First-principles data

MnO<sub>3</sub>Zn<sub>2</sub> in Cc, F substitutional on O (F<sub>O</sub>) (site 1 of 3), 1 out of 18 by PBEsol (remark: doubtful: it relaxed to a cell whose proportions differ from the given one's by over 8%) -> net spin moment of the cell 0.033 μB, largest spin moment on one atom 3.904 μB
HfPt<sub>2</sub>S<sub>2</sub>Se<sub>4</sub> in C2/m, freestanding sheet, 2L by HSE06+D3 (remark: doubtful: the cells may differ in a second way, such as a distortion that only some of them made, so their differences needn't come from the stated change) -> calculated band gap 1.61 eV
Cu<sub>2</sub>Sc<sub>2</sub>Sn in Cmmm by PBEsol -> energy of formation -0.47 eV/atom
RbNdO2 in R-3m by HSE06 -> largest spin moment on one atom 2.824 μB
Nb (niobium metal), (111)-oriented film, ~11 Å thick, outermost Nb replaced by Ti by r²SCAN -> density of states within about 0.2 eV of the Fermi level 1.295 states/eV per atom
BaCaLa in P4/nmm by PET-OMat-S (machine-learned potential) -> lowest optical phonon at the zone centre (negative if imaginary) 30.08 cm⁻¹
MgSSe<sub>3</sub>Zn<sub>3</sub> in P3m1 by PET-MAD-S 1.6 (machine-learned potential) -> volume 22.8 Å³/atom
CN<sub>5</sub>Nb<sub>4</sub>Ta<sub>2</sub> (100) surface in C2/m, 5.6 Å thin film by r²SCAN+SOC -> surface energy 2.62 J/m2